{"formula": "low quartz (silicon dioxide)", "case": "S–P complex (S_O–P_Si), charge 0, spin 1/2, about C1 symmetry, nucleus: S with 1 Si at 2.06 Å and 1 P at 2.23 Å, part of the defect, 2.23 Å from the atom with the most spin", "xc": "PBEsol on HSE06 geometries", "remark": "this charge is never the stable one", "quadrupole coupling constant (QCC) eQV_zz/h for sulfur-33 [MHz]": 23.3, "N↑ − N↓ in the atom's Voronoi cell [electrons]": 0.335}